Relaxed structures from a DFT study of Mg on Al's site near the interface of amorphous Al2O3 on amorphous InGaZnO4

They can include metastable forms and reference structures, such as a clean host or a free molecule. Learned potentials proposed many of the starting structures, and made any amorphous part.

A periodic cell (Al51Ga20In20MgO158Zn20, charge -1), relaxed in r2SCAN:
270
Lattice="11 0 0 0 11 0 0 0 25.6374" pbc="T T T"
O 7.702 9.645 0.194
O 0.316 9.918 0.246
Ga 8.268 3.76 0.288
In 2.542 3.903 0.496
Zn 6.926 0.29 0.639
O 5.59 7.033 0.647
Zn 3.566 0.521 0.658
Ga 5.628 5.243 1.114
O 8.948 5.325 1.081
In 3.563 7.432 1.076
In 9.431 9.123 1.057
O 5.849 3.231 1.188
In 10.929 6.147 1.159
O 1.395 7.705 1.155
O 3.764 5.28 1.456
O 3.075 2.168 1.643
O 9.03 2.667 1.611
Zn 10.931 2.898 1.634
O 3.353 9.808 1.584
O 0.382 0.983 1.746
Zn 1.487 9.613 1.846
O 0.86 4.468 2.209
O 5.828 0.288 2.35
O 9.648 7.537 2.536
Ga 5.8 2.111 2.582
O 8.841 10.561 2.583
O 6.387 5.532 2.909
Zn 8.432 5.792 2.935
Ga 10.406 0.3 3.131
O 4.284 7.695 3.103
Ga 2.843 2.009 3.437
Zn 8.841 2.868 3.514
O 0.438 9.719 3.516
In 4.289 9.873 3.464
O 1.05 6.714 3.747
O 7.149 2.086 3.852
O 4.59 2.676 3.897
Zn 4.954 4.686 3.979
Ga 1.33 4.867 3.977
Ga 10.73 7.98 3.976
In 7.387 10.907 4.146
O 2.924 0.35 4.17
O 9.323 4.547 4.267
Zn 2.867 7.124 4.287
In 6.025 7.307 4.291
O 1.652 3.002 4.38
O 10.122 1.475 4.524
O 6.031 9.377 4.46
O 3.19 5.193 4.604
O 7.917 6.905 5.033
Zn 1.625 10.182 5.053
O 2.971 8.828 5.158
Ga 5.713 2.411 5.504
O 8.748 10.067 5.547
O 6.145 4.224 5.557
Zn 0.115 2.944 5.665
O 10.645 8.123 5.783
O 0.825 4.885 5.909
O 6.579 0.881 5.959
In 8.249 4.995 5.966
O 5.067 6.821 6.143
In 2.78 4.029 6.386
In 9.774 0.54 6.525
O 4.136 2.316 6.599
In 8.658 8.232 6.616
Zn 0.274 6.522 6.728
O 0.831 10.738 6.744
In 3.884 8.281 6.953
Zn 2.736 0.916 7.104
O 9.721 2.619 7.06
O 1.487 2.507 7.187
O 4.142 10.386 7.333
Zn 5.632 5.371 7.371
O 9.395 6.293 7.403
O 1.733 7.66 7.62
In 6.346 10.814 7.685
O 7.422 4.422 7.807
O 7.026 8.805 7.826
Ga 0.802 9.271 7.894
O 3.978 4.499 8.048
O 8.421 0.409 8.179
In 8.073 2.549 8.528
Ga 4.392 2.701 8.558
O 10.106 9.034 8.627
O 6.06 1.873 8.659
In 0.232 3.039 8.8
Zn 8.53 5.507 9.035
O 3.311 1.159 9.127
O 4.181 8.31 9.068
Ga 3.859 10.206 9.237
O 5.916 6.097 9.266
O 1.937 9.748 9.352
O 10.928 1.108 9.547
Zn 2.237 7.582 9.582
O 9.431 3.805 9.662
In 6.293 8.13 9.669
O 5.676 10.384 9.838
O 1.681 3.883 10.014
In 9.338 10.928 10.028
Zn 1.628 0.508 10.11
Ga 9.976 7.892 10.136
O 8.307 7.057 10.236
Ga 4.676 5.268 10.322
O 4.527 3.402 10.389
O 0.473 6.908 10.384
Zn 6.089 1.27 10.562
O 8.043 1.512 10.605
O 3.188 6.389 10.763
Ga 2.869 2.991 11.197
O 9.75 9.355 11.309
In 1.195 5.31 11.602
O 2.174 1.38 11.698
In 9.193 2.843 11.729
O 3.391 9.347 11.812
O 5.43 5.91 12.005
Zn 7.522 6.269 11.972
Ga 4.223 7.491 11.964
O 5.901 8.464 11.96
O 5.203 1.21 12.243
O 10.964 3.655 12.269
O 8.121 4.528 12.394
Zn 5.016 10.31 12.366
O 2.832 4.22 12.541
O 10.114 1.04 12.748
Ga 0.935 1.247 13.038
Ga 9.803 8.932 13.112
O 8.31 7.74 13.217
Ga 2.299 9.111 13.314
Zn 4.354 4.883 13.425
O 0.554 8.271 13.41
O 3.266 7.345 13.5
O 0.576 5.609 13.636
Ga 5.93 2.023 13.684
O 7.784 2.169 13.754
Ga 6.699 8.429 13.768
O 1.544 10.74 13.909
O 5.875 3.829 14.01
Al 0.073 3.983 14.062
Al 7.754 4.049 14.051
O 6.262 10.186 14.054
O 0.996 2.494 14.337
Al 0.655 6.979 14.644
O 9.503 9.927 14.607
In 9.315 1.061 14.779
O 9.442 3.782 14.834
O 7.477 5.577 15.021
O 3.14 9.231 15.09
O 5.746 7.602 15.214
O 4.14 5.693 15.337
Al 3.662 7.506 15.319
O 5.324 1.442 15.373
O 10.219 7.234 15.616
O 1.99 6.775 15.73
Al 1.974 10.432 15.652
Al 6.192 10.921 15.663
O 3.087 3.402 15.827
Al 5.841 5.687 15.82
Al 8.65 6.488 16.043
Al 1.424 2.517 16.08
O 0.678 4.264 16.066
Al 2.466 5.051 16.079
Al 9.848 8.973 16.082
O 7.834 0.303 16.212
O 2.268 0.997 16.306
O 8.196 8.244 16.349
Al 4.608 2.756 16.411
O 0.493 9.659 16.368
O 10.544 1.865 16.47
Al 9.825 3.565 16.659
O 5.76 4.097 16.767
O 5.538 9.741 16.784
Al 6.526 8.217 16.932
O 8.081 2.792 17.231
O 8.932 5.134 17.176
O 3.974 7.658 17.289
O 6.663 6.39 17.355
Al 7.293 4.308 17.62
O 2.748 10.155 17.686
Al 7.901 1.136 17.773
O 4.309 1.934 17.927
O 2.532 5.213 17.852
Al 4.209 9.303 17.857
O 1.55 2.586 18.05
Al 2.647 1.051 18.146
Al 1.005 9.582 18.083
Al 2.752 6.874 18.343
O 10.322 3.508 18.488
O 10.193 9.093 18.541
O 6.49 0.515 18.637
Al 10.89 1.784 18.626
Al 1.159 4.307 18.633
O 1.385 7.942 18.55
O 9.329 0.799 18.748
O 6.762 8.501 18.706
O 0.885 0.212 18.811
O 0.117 5.747 18.86
Al 7.211 6.786 19.145
Al 9.463 5.044 19.213
O 7.487 4.737 19.322
O 8.951 6.834 19.32
Al 10.707 7.434 19.267
Al 5.13 1.5 19.472
O 4.56 9.333 19.634
Al 9.473 10.289 19.658
Al 6.388 9.951 19.814
O 3.346 0.879 19.88
O 3.466 6.741 19.956
O 1.864 4.255 20.339
O 5.953 6.378 20.33
O 0.45 1.92 20.427
O 6.013 2.791 20.434
O 7.999 10.17 20.53
Al 0.977 0.204 20.707
Al 6.163 4.613 20.785
Al 4.855 7.748 20.781
O 2.057 9.758 20.821
O 5.576 0.344 20.872
O 9.788 4.71 20.938
O 0.132 7.468 20.99
Al 3.753 10.456 20.953
Al 2.959 5.468 21.059
O 10.454 10.368 21.073
O 6.217 8.77 21.447
Al 1.296 2.997 21.468
O 4.382 4.546 21.594
Al 6.607 1.654 21.819
Al 0.089 5.774 21.811
Al 1.679 8.18 21.776
O 3.608 8.291 22.006
O 8.28 2.336 22.241
O 1.848 6.279 22.16
Al 7.59 9.604 22.171
O 7.197 4.843 22.281
Al 8.879 4.2 22.389
O 1.001 0.485 22.515
O 2.691 2.477 22.488
O 0.452 3.966 22.637
O 3.858 10.987 22.73
Al 4.143 3.382 22.909
Al 10.613 10.241 22.869
O 6.983 0.116 23.004
O 9.085 9.074 22.987
O 5.61 2.417 23.107
O 9.859 5.922 23.102
Al 2.464 0.88 23.296
O 0.787 8.874 23.271
O 5.026 6.451 23.466
Al 4.163 7.932 23.645
Al 6.575 5.771 23.696
Al 5.328 10.85 23.742
Al 9.291 7.439 23.763
Al 8.709 1.719 23.866
O 7.642 7.078 24.13
O 10.02 0.543 24.185
O 9.315 3.546 24.197
O 5.267 9.19 24.232
Al 0.09 3.961 24.327
O 4.048 3.505 24.676
O 2.809 7.971 24.758
O 2.148 0.567 24.959
Al 5.727 2.698 24.997
O 6.651 4.549 25.048
Al 1.055 8.382 25.009
O 5.19 0.867 25.218
O 7.504 1.978 25.162
O 0.996 5.153 25.229
O 10.295 7.665 25.228
Mg 6.588 8.239 25.247
O 0.578 2.597 25.355
Al 0.447 0.752 25.509

A periodic cell (Al51Ga20In20MgO158Zn20, charge -1), relaxed in r2SCAN:
270
Lattice="11 0 0 0 11 0 0 0 25.6374" pbc="T T T"
Ga 8.259 3.743 0.235
O 7.677 9.644 0.247
O 0.298 9.921 0.234
O 5.427 6.962 0.315
In 2.516 3.896 0.468
Zn 6.883 0.294 0.632
Zn 3.548 0.52 0.635
Ga 5.591 5.247 1.033
O 8.897 5.332 1.018
In 10.893 6.142 1.131
In 3.506 7.416 1.071
O 1.366 7.708 1.128
In 9.429 9.134 1.065
O 5.862 3.262 1.162
O 3.739 5.266 1.463
O 3.074 2.178 1.618
O 9.022 2.679 1.589
Zn 10.921 2.897 1.623
O 3.34 9.806 1.56
O 0.372 0.983 1.732
Zn 1.475 9.632 1.828
O 0.828 4.482 2.197
O 5.804 0.308 2.339
O 9.642 7.524 2.52
Ga 5.797 2.133 2.556
O 8.841 10.565 2.594
O 6.362 5.615 2.811
Zn 8.402 5.782 2.881
O 4.316 7.707 3.047
Ga 10.406 0.309 3.13
Ga 2.843 2.027 3.414
In 4.287 9.894 3.436
Zn 8.842 2.879 3.494
O 0.435 9.721 3.5
O 1.075 6.738 3.719
O 7.145 2.101 3.826
O 4.588 2.703 3.867
Zn 4.957 4.716 3.91
Ga 1.334 4.889 3.953
Ga 10.732 7.976 3.956
O 2.914 0.363 4.139
In 7.388 10.929 4.149
O 9.294 4.576 4.226
Zn 2.896 7.137 4.261
In 6.026 7.336 4.298
O 1.656 3.022 4.357
O 6.023 9.404 4.446
O 10.124 1.495 4.512
O 3.198 5.21 4.571
O 7.907 6.933 5.036
Zn 1.629 10.185 5.036
O 2.993 8.844 5.12
Ga 5.716 2.445 5.479
O 6.148 4.262 5.498
O 8.747 10.088 5.549
Zn 0.126 2.958 5.654
O 10.641 8.127 5.758
O 0.827 4.905 5.88
In 8.249 5.019 5.945
O 6.587 0.919 5.951
O 5.053 6.842 6.13
In 2.789 4.046 6.356
In 9.781 0.56 6.521
O 4.144 2.335 6.575
In 8.666 8.251 6.617
Zn 0.28 6.539 6.716
O 0.838 10.748 6.725
In 3.877 8.307 6.94
O 9.727 2.639 7.046
Zn 2.738 0.94 7.093
O 1.491 2.53 7.169
O 4.139 10.41 7.314
Zn 5.63 5.398 7.363
O 9.401 6.303 7.389
O 1.738 7.687 7.604
In 6.351 10.837 7.673
O 7.413 4.438 7.779
O 7.026 8.824 7.819
Ga 0.809 9.297 7.896
O 3.979 4.515 8.017
O 8.424 0.427 8.169
In 8.074 2.567 8.515
Ga 4.396 2.725 8.544
O 10.109 9.045 8.611
O 6.063 1.893 8.652
In 0.238 3.053 8.795
Zn 8.527 5.519 9.018
O 3.31 1.183 9.115
O 4.182 8.335 9.052
Ga 3.863 10.233 9.22
O 5.916 6.113 9.26
O 1.943 9.77 9.349
O 10.937 1.112 9.52
O 9.429 3.816 9.646
Zn 2.25 7.601 9.575
In 6.292 8.149 9.666
O 5.676 10.408 9.82
O 1.692 3.891 10.004
In 9.343 10.939 10.016
Zn 1.631 0.525 10.12
Ga 9.983 7.9 10.126
O 8.315 7.067 10.222
Ga 4.693 5.285 10.342
O 4.532 3.421 10.373
O 0.485 6.921 10.367
Zn 6.094 1.286 10.56
O 8.052 1.519 10.6
O 3.201 6.411 10.76
Ga 2.879 2.999 11.192
O 9.768 9.367 11.297
In 1.213 5.327 11.593
O 2.179 1.39 11.707
In 9.2 2.846 11.729
O 3.389 9.36 11.831
O 5.904 8.483 11.942
O 5.443 5.927 12.01
Zn 7.534 6.278 11.969
Ga 4.228 7.511 11.971
O 5.208 1.232 12.241
O 10.973 3.67 12.243
O 8.133 4.535 12.387
Zn 5.008 10.331 12.378
O 2.852 4.239 12.523
O 10.136 1.064 12.766
Ga 0.96 1.249 13.07
Ga 9.814 8.935 13.101
O 8.312 7.755 13.197
Ga 2.305 9.118 13.338
Zn 4.35 4.91 13.445
O 0.564 8.27 13.408
O 3.283 7.34 13.509
O 0.594 5.609 13.631
Ga 5.927 2.045 13.69
O 7.786 2.18 13.752
Ga 6.701 8.436 13.761
O 1.551 10.744 13.944
O 5.883 3.851 14.004
Al 0.081 3.987 14.031
Al 7.766 4.057 14.047
O 6.26 10.194 14.04
O 1.038 2.533 14.336
Al 0.666 6.976 14.645
O 9.514 9.931 14.592
In 9.312 1.067 14.787
O 9.466 3.785 14.82
O 7.488 5.578 15.019
O 3.149 9.227 15.099
O 5.759 7.603 15.208
Al 3.67 7.506 15.339
O 5.324 1.452 15.376
O 4.152 5.699 15.362
O 10.218 7.225 15.599
O 1.997 6.776 15.73
Al 1.99 10.422 15.702
Al 6.19 10.925 15.652
Al 5.856 5.677 15.826
O 3.097 3.421 15.865
Al 1.44 2.529 16.092
O 0.692 4.273 16.127
Al 2.479 5.072 16.131
Al 8.651 6.487 16.054
Al 9.856 8.965 16.057
O 7.833 0.292 16.201
O 2.277 1.007 16.316
O 8.205 8.248 16.347
Al 4.605 2.745 16.444
O 0.493 9.634 16.389
O 10.566 1.866 16.458
Al 9.851 3.57 16.653
O 5.771 4.084 16.776
O 5.54 9.744 16.762
Al 6.527 8.224 16.925
O 8.099 2.768 17.193
O 8.939 5.121 17.165
O 6.683 6.388 17.35
O 4.004 7.66 17.32
Al 7.318 4.274 17.608
O 2.734 10.137 17.652
Al 7.892 1.122 17.767
O 2.565 5.241 17.905
Al 4.224 9.324 17.864
O 4.296 1.912 17.953
O 1.554 2.584 18.069
Al 1.018 9.547 18.112
Al 2.637 1.038 18.17
O 10.312 3.493 18.49
Al 2.848 6.885 18.454
O 6.487 0.517 18.639
Al 10.883 1.774 18.612
Al 1.163 4.31 18.623
O 1.431 7.91 18.603
O 10.223 9.063 18.577
O 9.329 0.773 18.724
O 6.774 8.505 18.693
O 0.886 0.208 18.799
O 0.108 5.728 18.864
Al 7.217 6.809 19.127
Al 9.458 5.02 19.223
O 7.519 4.667 19.31
O 8.95 6.813 19.319
Al 10.715 7.408 19.278
Al 5.109 1.443 19.496
O 4.572 9.452 19.588
Al 9.46 10.268 19.646
Al 6.352 9.918 19.823
O 3.333 0.837 19.919
O 3.545 6.723 20.084
O 1.849 4.246 20.348
O 6.031 6.324 20.34
O 0.419 1.91 20.425
O 5.99 2.783 20.416
O 7.987 10.14 20.511
Al 0.95 0.2 20.693
Al 6.212 4.568 20.741
O 1.969 9.72 20.767
O 5.642 0.35 20.92
O 9.781 4.7 20.955
O 0.107 7.438 21.009
Al 3.693 10.316 20.96
Al 2.947 5.426 21.094
O 10.415 10.384 21.075
Al 4.979 7.492 21.206
Al 1.267 2.985 21.46
O 6.235 8.764 21.479
O 4.384 4.516 21.626
Al 6.623 1.665 21.763
Al 0.081 5.759 21.829
Al 1.649 8.173 21.761
O 3.584 8.465 22.005
O 8.27 2.343 22.207
O 1.856 6.291 22.179
Al 7.614 9.62 22.162
O 7.182 4.821 22.274
Al 8.865 4.18 22.397
O 0.986 0.459 22.506
O 2.654 2.455 22.481
O 0.459 3.973 22.64
O 3.848 -0.001 22.716
Al 4.128 3.307 22.875
Al 10.601 10.232 22.858
O 5.099 6.717 22.999
O 9.085 9.064 22.991
O 7.095 0.156 23.052
O 5.584 2.322 23.094
O 9.848 5.911 23.123
Al 2.444 0.859 23.279
O 0.772 8.867 23.264
Al 6.522 5.823 23.611
Al 4.143 8.099 23.651
Al 5.349 10.964 23.691
Al 8.608 1.608 23.809
Al 9.268 7.43 23.76
O 7.602 7.095 24.105
O 9.993 0.528 24.172
O 9.292 3.531 24.177
O 5.286 9.298 24.232
Al 0.058 3.958 24.318
O 4.039 3.529 24.636
O 2.798 7.982 24.742
O 2.126 0.563 24.945
Al 5.712 2.723 24.98
O 6.565 4.574 24.956
Al 1.028 8.384 24.995
O 7.479 1.998 25.148
O 5.176 0.903 25.223
O 0.975 5.152 25.216
O 10.265 7.671 25.226
Mg 6.577 8.28 25.226
O 0.569 2.6 25.346
Al 0.422 0.756 25.488

A periodic cell (Al51Ga20In20MgO158Zn20, net moment 1 μB), relaxed in r2SCAN:
270
Lattice="11 0 0 0 11 0 0 0 25.6374" pbc="T T T"
O 0.297 9.926 0.248
Ga 8.295 3.715 0.307
O 7.709 9.63 0.26
O 5.508 6.949 0.436
In 2.516 3.873 0.509
Zn 6.918 0.283 0.643
Zn 3.582 0.494 0.666
Ga 5.592 5.142 1.112
O 8.958 5.297 1.068
In 10.923 6.124 1.133
In 3.471 7.411 1.107
In 9.446 9.114 1.117
O 5.829 3.183 1.199
O 1.347 7.713 1.152
O 3.745 5.281 1.444
O 3.079 2.147 1.638
O 9.029 2.63 1.635
O 3.356 9.757 1.563
Zn 10.929 2.872 1.672
O 0.384 0.96 1.768
Zn 1.49 9.654 1.841
O 0.872 4.453 2.189
O 5.757 0.262 2.276
O 9.682 7.491 2.542
Ga 5.8 2.055 2.594
O 8.876 10.514 2.671
O 6.393 5.557 2.834
Zn 8.456 5.754 2.93
O 4.391 7.678 3.039
Ga 10.442 0.283 3.194
Ga 2.872 1.989 3.436
In 4.353 9.872 3.425
O 0.477 9.693 3.52
Zn 8.85 2.805 3.555
O 1.156 6.704 3.707
O 7.155 1.999 3.849
O 4.616 2.661 3.903
Zn 5.022 4.673 3.996
Ga 1.373 4.853 3.954
Ga 10.805 7.931 3.957
O 2.96 0.319 4.137
O 9.318 4.513 4.245
Zn 2.976 7.094 4.287
In 6.094 7.325 4.319
In 7.5 10.891 4.289
O 1.669 2.982 4.353
O 6.094 9.393 4.444
O 10.12 1.447 4.578
O 3.239 5.163 4.576
O 7.968 6.897 5.049
Zn 1.691 10.129 5.038
O 3.077 8.807 5.122
Ga 5.743 2.38 5.519
O 6.205 4.191 5.531
Zn 0.126 2.892 5.648
O 8.83 10.09 5.715
O 10.711 8.074 5.753
O 0.842 4.856 5.865
O 6.665 0.902 6.045
In 8.297 4.979 5.972
O 5.093 6.788 6.118
In 2.793 4.003 6.354
O 4.146 2.291 6.573
Zn 0.334 6.49 6.719
In 8.754 8.212 6.683
O 0.933 10.703 6.739
In 9.864 0.505 6.776
In 3.959 8.277 6.955
Zn 2.76 0.88 7.088
O 9.729 2.615 7.091
O 1.498 2.495 7.17
O 4.206 10.368 7.348
Zn 5.656 5.357 7.373
O 9.454 6.235 7.39
O 1.827 7.613 7.586
O 7.432 4.43 7.807
O 7.031 8.776 7.815
In 6.421 10.808 7.764
Ga 0.87 9.209 7.858
O 3.988 4.486 8.014
O 8.45 0.4 8.397
In 8.063 2.56 8.544
Ga 4.381 2.694 8.529
O 10.161 8.896 8.475
O 6.049 1.885 8.651
In 0.246 3.066 8.777
Zn 8.541 5.528 9.025
O 3.32 1.15 9.1
O 4.219 8.293 9.081
Ga 3.882 10.186 9.245
O 5.931 6.081 9.273
O 1.962 9.72 9.336
O 10.932 1.069 9.384
Zn 2.259 7.558 9.568
O 9.457 3.845 9.658
In 6.322 8.122 9.665
O 5.673 10.401 9.901
Zn 1.627 0.512 10.016
O 1.67 3.912 10.011
Ga 9.991 7.933 10.072
O 8.321 7.082 10.218
Ga 4.687 5.263 10.325
In 9.367 0.192 10.404
O 4.516 3.395 10.38
O 0.481 6.935 10.385
Zn 6.006 1.368 10.563
O 7.94 1.719 10.668
O 3.189 6.37 10.767
Ga 2.853 3.006 11.183
O 9.751 9.361 11.277
O 2.14 1.387 11.625
In 1.199 5.339 11.606
In 9.161 3.036 11.704
O 3.413 9.341 11.786
O 5.419 5.903 12.011
Zn 7.499 6.355 11.964
Ga 4.226 7.487 11.959
O 5.921 8.441 11.975
O 5.178 1.22 12.265
O 10.98 3.656 12.289
Zn 5.057 10.309 12.295
O 10.077 1.004 12.48
O 8.118 4.645 12.451
O 2.807 4.198 12.563
Ga 0.882 1.25 12.932
Ga 9.809 8.934 13.082
O 8.313 7.772 13.239
Ga 2.299 9.123 13.27
Zn 4.35 4.866 13.417
O 0.551 8.284 13.396
O 3.249 7.36 13.488
O 0.555 5.626 13.63
Ga 5.952 2.02 13.681
O 7.816 2.201 13.746
Ga 6.697 8.453 13.788
O 1.508 10.755 13.831
O 5.878 3.825 14.014
Al 0.056 4.002 14.087
Al 7.733 4.092 14.077
O 6.276 10.212 14.053
O 0.8 2.385 14.338
Al 0.644 7.001 14.633
O 9.516 9.985 14.558
In 9.329 1.101 14.756
O 9.413 3.825 14.856
O 7.449 5.607 15.053
O 3.102 9.255 15.069
O 5.725 7.628 15.225
O 4.121 5.708 15.321
Al 3.636 7.529 15.302
O 5.34 1.462 15.375
O 10.207 7.274 15.603
Al 1.924 10.463 15.573
O 1.973 6.788 15.727
Al 6.201 10.941 15.663
O 3.059 3.394 15.769
Al 5.812 5.729 15.835
O 0.677 4.263 15.991
Al 2.453 5.053 16.045
Al 8.647 6.519 16.038
Al 9.824 9.018 16.047
Al 1.386 2.513 16.056
O 7.847 0.33 16.209
O 2.235 1 16.278
O 8.177 8.278 16.331
O 0.469 9.698 16.34
Al 4.595 2.781 16.379
O 10.503 1.884 16.501
Al 9.782 3.582 16.673
O 5.728 4.132 16.772
O 5.533 9.771 16.789
Al 6.512 8.242 16.934
O 8.055 2.841 17.245
O 8.926 5.174 17.192
O 3.954 7.684 17.273
O 6.641 6.416 17.377
Al 7.262 4.362 17.625
O 2.738 10.189 17.702
Al 7.901 1.174 17.764
O 2.511 5.216 17.82
Al 4.189 9.329 17.841
O 4.287 1.961 17.898
O 1.536 2.6 18.025
Al 0.992 9.609 18.05
Al 2.632 1.069 18.117
Al 2.722 6.885 18.304
O 10.323 3.541 18.485
O 1.369 7.97 18.529
O 10.182 9.121 18.526
O 6.482 0.567 18.63
Al 10.88 1.804 18.622
Al 1.167 4.314 18.649
O 6.747 8.529 18.712
O 0.869 0.222 18.813
O 9.314 0.836 18.76
O 0.135 5.765 18.898
Al 9.462 5.075 19.203
Al 7.208 6.817 19.155
O 7.465 4.778 19.335
O 8.95 6.863 19.315
Al 10.703 7.467 19.261
Al 5.114 1.559 19.444
O 4.548 9.375 19.63
Al 9.477 10.317 19.648
Al 6.383 10 19.792
O 3.325 0.94 19.864
O 3.454 6.755 19.916
O 1.913 4.244 20.337
O 0.457 1.935 20.42
O 5.956 2.855 20.444
O 5.951 6.426 20.362
O 7.994 10.193 20.512
Al 0.985 0.212 20.701
Al 4.832 7.799 20.728
Al 6.164 4.663 20.8
O 5.563 0.399 20.853
O 9.763 4.732 20.93
O 2.102 9.768 20.861
Al 3.765 10.548 20.919
O 0.114 7.505 20.989
Al 2.95 5.508 21.056
O 10.46 10.376 21.065
O 6.184 8.818 21.45
Al 1.305 3.002 21.469
O 4.391 4.675 21.714
Al 6.59 1.697 21.807
Al 0.056 5.797 21.791
Al 1.666 8.181 21.784
O 3.623 8.139 22.046
O 1.804 6.277 22.145
Al 7.587 9.631 22.146
O 8.262 2.364 22.23
O 7.184 4.87 22.315
Al 8.886 4.212 22.392
O 1.004 0.503 22.509
O 2.7 2.49 22.502
O 0.42 3.955 22.623
O 3.856 10.979 22.715
Al 4.135 3.41 22.94
Al 10.609 10.26 22.862
O 6.986 0.142 22.985
O 9.069 9.091 22.976
O 5.601 2.436 23.11
O 9.838 5.934 23.092
Al 2.465 0.881 23.302
O 0.773 8.884 23.272
Al 4.135 7.986 23.706
Al 5.334 10.871 23.715
Al 8.696 1.715 23.848
Al 6.636 5.737 23.777
O 5.02 6.445 23.85
Al 9.297 7.462 23.752
O 7.647 7.092 24.134
O 10.014 0.549 24.169
O 9.311 3.54 24.198
O 5.279 9.213 24.227
Al 0.091 3.942 24.321
O 4.058 3.518 24.704
O 2.78 8.01 24.786
O 2.148 0.561 24.963
Al 5.721 2.668 25.007
Al 1.018 8.402 25.017
O 6.672 4.519 25.093
O 5.181 0.862 25.192
O 7.504 1.961 25.163
O 1.003 5.142 25.207
O 10.276 7.674 25.226
Mg 6.614 8.277 25.221
O 0.57 2.59 25.37
Al 0.443 0.751 25.518
